DFT results

According to Boltzmann equation in PET-OMat, on a structure that the potential relaxed and DFT didn't, SmThN$_{2}$Br (space group No. 156) (temperature: 300) has a share of the lattice thermal conductivity that is tunnelling between modes at 300 K by the Boltzmann equation in a learned potential of 1 %, a share of the heat-carrying phonons' scattering that is by four-phonon collisions at 300 K by the Boltzmann equation in a learned potential of 16 % and a free path beyond which half of the heat is carried at 300 K by the Boltzmann equation in a learned potential of 32.4 nm.

According to Boltzmann equation in PET-MAD, on a structure that the potential relaxed and DFT didn't, MgNb$_{2}$O$_{4}$ (space group No. 58) (temperature: 300) has a share of the lattice thermal conductivity that is tunnelling between modes at 300 K by the Boltzmann equation in a learned potential of 1 %, a share of the heat-carrying phonons' scattering that is by four-phonon collisions at 300 K by the Boltzmann equation in a learned potential of 3 % and a free path beyond which half of the heat is carried at 300 K by the Boltzmann equation in a learned potential of 42.6 nm.